{"compound": "Ir4Co6AgRh", "space_group": "#42", "method": "PET-OMat-S (machine-learned potential)", "average volume per atom [A^3/atom]": 13.1}
{"compound": "Ge8SeS3Te4", "system": "sheet", "method": "HSE12", "remark": "doubtful: it includes the strain energy of another functional's geometry", "mixing enthalpy ΔH_mix with respect to Ge2SeTe and Ge2STe in the same 2D structure [meV atom⁻¹]": -0.177}
{"compound": "Hf6GaSb2", "space_group": "P-62m", "system": "(10-10) surface, 6.5 Å film", "method": "r²SCAN+D3(BJ)-ATM", "work function φ [eV]": 3.98}
{"compound": "Hf2TiCrN4", "space_group": "#119", "system": "(100) slab, 8.8 Å slab", "method": "PBEsol", "magnetic moment per atom [μB per atom]": 0.34}
{"compound": "Ba2VS4", "space_group": "#139", "system": "(100) slab, 11.5 Å slab", "method": "r2SCAN", "calculated band gap [eV]": 0.00}
{"compound": "Zr4N4At3I", "space_group": "#42", "method": "HSE06+D3", "calculated band gap [eV]": 1.68}
{"compound": "TlCuBiCl6", "space_group": "#5", "method": "PBEsol", "heat of formation [eV per atom]": -0.86}
{"compound": "TaPtS2Se2", "space_group": "Cm", "system": "sheet, 1 layer", "method": "HSE12s", "calculated band gap [eV]": 0.00}
{"compound": "TiIrGa5", "space_group": "P4/mmm", "system": "Si substituting for Ga (11-fold site), 20% Si", "method": "optPBE-vdW", "DOS near EF (about ±0.4 eV) [states/eV per atom]": 0.508}
{"compound": "CuSbS2", "space_group": "#15", "system": "(001) slab, 10.6 Å slab", "method": "PBEsol", "mean nearest-neighbor separation [Å]": 2.304, "slab thickness between the outermost nuclei [Å]": 8.578, "minimum atomic pair distance r_min [Å]": 2.192}
{"compound": "HfZrS2Se2", "system": "Bi-on-Zr substitution in a sheet, 16.7% Bi doping", "method": "r2SCAN", "calculated largest gap near EF [eV]": 1.306, "calculated energy gap between occupied and unoccupied states [eV]": 0.000}
{"compound": "CaMgPO4F", "space_group": "#15", "system": "neutral F vacancy, 32 atoms per supercell", "method": "r2SCAN", "total spin moment per cell [μ_B]": 1, "maximum local spin moment [μ_B]": 0.055}